According to optB86b-vdW on r2SCAN geometries, vacancy-mediated molybdenum self-diffusion in trimolybdenum silicide (Mo$_{3}$Si) in Pm-3n (self-diffusion) (remark: not checked against measurements; an upper bound; activation energies built on it missed their lab check) has a migration barrier (in all three dimensions) of 3.04 eV. According to r²SCAN, vanadium hopping between interstitial positions in titanium disilicide (TiSi$_{2}$) in Cmcm (lattice constants a < c < b) (remark: not checked against measurements) has a migration barrier (along [100]) of 2.24 eV, a migration barrier (within the (010) plane) of 2.40 eV, a upper bound on the migration barrier (in all three dimensions) of 3.46 eV and a solution energy at the highest saddle (against bulk V) of 4.89 eV. According to r²SCAN, the Re$_{i}$ defect in Al$_{6}$Re intermetallic in Cmcm (remark: this method missed its lab check on diffusion in compounds; a lower path may exist) has a migration barrier (along a) of 1.21 eV, an activation energy of diffusion, formation plus migration (along a, stoichiometric crystal at 300 °C) of 3.97 eV, a migration barrier (along b) of 1.42 eV, an activation energy of diffusion, formation plus migration (along b, stoichiometric crystal at 300 °C) of 4.19 eV, a migration barrier (along c) of 1.63 eV and an activation energy of diffusion, formation plus migration (along c, stoichiometric crystal at 300 °C) of 4.39 eV. According to GGA-PBEsol, diffusion of the pair of substitutional Cl and a vacancy on Ru sites along the coincidence interface of RuAl(110) with O-terminated α-quartz SiO2(0001) (periodic interface cell with 10:6 surface cells, 0° between the lattices, SiO$_{2}$ strain 1.1% × -1%) (remark: the same calculation in r2SCAN missed its lab check; an idealized interface; not relaxed in its magnetic state; a lower path may exist; the interface was relaxed in a higher electronic state) has a migration barrier (along [1-10]) of 3.93 eV, a migration barrier in the easiest direction minus the bulk's of 1.56 eV and a migration barrier in the easiest direction minus the bulk's, plus the segregation energy of -5.39 eV. According to RPBE on r2SCAN geometries, vacancy-mediated platinum diffusion in Ta$_{2}$AlC (tantalum aluminum carbide) in P6$_{3}$/mmc (substitutional on the Al site, paired with V_Al) (remark: not checked against measurements; activation energies built on it missed their lab check) has a migration barrier (within the (001) plane) of 0.60 eV and a top of the highest hop in which the guest moves (above the lowest guest-vacancy pair) of 0.57 eV. At the PBEsol on r2SCAN geometries level, vacancy-mediated hafnium diffusion in purple gold (AuAl$_{2}$) in Fm-3m (substitutional on the Al site, paired with V_Al) (remark: not checked against measurements; activation energies built on it missed their lab check) shows a migration barrier (in all three dimensions) of 0.92 eV and a top of the highest hop in which the guest moves (above the lowest guest-vacancy pair) of 0.69 eV. At the GGA-PBEsol level, diffusion of the O self-interstitial along the (110) twin boundary in monoclinic ZrO2 (with charge 0) (remark: the same calculation in r2SCAN missed its lab check) shows a migration barrier (along [001]) of 1.07 eV, a migration barrier (in the plane, perpendicular to [001]) of 1.26 eV, a migration barrier in the easiest direction minus the bulk's of 0.26 eV and a migration barrier in the easiest direction minus the bulk's, plus the segregation energy of -0.03 eV. At the GGA-PBEsol level, platinum hopping between interstitial positions in rutile germanium oxide in P4$_{2}$/mnm (path: the lowest for long-range travel along one line, charge +2) (remark: not checked against measurements) shows a migration barrier of 1.45 eV, a migration volume (positive if pressure raises the barrier) of -0.2 Å³, a slope of the migration barrier with tensile biaxial strain in the (001) plane of -237 meV/% and a slope of the migration barrier with tensile strain under uniaxial stress along [100] of -59 meV/%. According to GGA-PBEsol, diffusion of the pair of substitutional Co and a vacancy on Ni sites along the Σ5 (310)[001] symmetric tilt grain boundary in CsCl-type NiAl (remark: not checked against measurements; a lower path may exist) has a migration barrier (along [001]) of 1.69 eV, a migration barrier (along [1-30]) of 3.05 eV, a migration barrier in the easiest direction minus the bulk's of -1.43 eV and a migration barrier in the easiest direction minus the bulk's, plus the segregation energy of -1.40 eV. At the PBEsol on r2SCAN geometries level, Cu migration by the vacancy mechanism in NbSi2 in P6222 (on Si's site, paired with a vacancy of Si) (remark: not checked against measurements; activation energies built on it missed their lab check) shows a migration barrier (along [001]) of 0.82 eV, a upper bound on the migration barrier (in all three dimensions) of 1.01 eV and a top of the highest hop in which the guest moves (above the lowest guest-vacancy pair) of 0.82 eV. At the optB86b-vdW on r2SCAN geometries level, sodium hopping between interstitial positions in rhodium monosilicide (RhSi) in Pnma (cell setting with b < a < c) (remark: not checked against measurements) shows a migration barrier (along [010]) of 0.96 eV, a migration barrier (within the (100) plane) of 1.22 eV, a migration barrier (in all three dimensions) of 1.59 eV, a solution energy at the highest saddle (against bulk Na) of 5.30 eV, an energy of the true interstitial above the lowest form, where it takes a host atom's site of 0.20 eV and a migration barrier as a true interstitial, never resting on a host atom's site of 1.02 eV. At the r²SCAN level, Ta migration by the vacancy mechanism in NbC in Fm-3m (on Nb's site, paired with a vacancy of Nb) (remark: not checked against measurements; activation energies built on it missed their lab check) shows a migration barrier (in all three dimensions) of 5.16 eV and a top of the highest hop in which the guest moves (above the lowest guest-vacancy pair) of 5.16 eV. At the GGA-PBEsol level, diffusion of the Sc self-interstitial along the Σ3 (112)[1-10] symmetric tilt grain boundary in L12 Al3Sc (remark: not checked against measurements; a path might leave an antisite behind) shows a migration barrier (along [1-10]) of 2.39 eV. At the RPBE level, diffusion of the pair of substitutional As and a vacancy on Si sites in bulk fluorite NiSi2 (remark: not checked against measurements) shows a migration barrier of 1.29 eV. According to RPBE on r2SCAN geometries, vacancy-mediated tin diffusion in molybdenum hemicarbide (Mo$_{2}$C) in Pbcn (Mo-site substitution plus Mo vacancy, a < c < b cell convention) (remark: not checked against measurements; activation energies built on it missed their lab check) has a migration barrier (in all three dimensions) of 3.86 eV and a top of the highest hop in which the guest moves (above the lowest guest-vacancy pair) of 2.20 eV. According to r²SCAN, diffusion of the interstitial H along the (112)[1-10] symmetric tilt grain boundary in θ-CuAl2 (remark: not checked against measurements) has a migration barrier (along [1-10]) of 0.79 eV, a migration barrier (along [11-1]) of 0.71 eV, a migration barrier in the easiest direction minus the bulk's of 0.61 eV and a migration barrier in the easiest direction minus the bulk's, plus the segregation energy of 0.48 eV.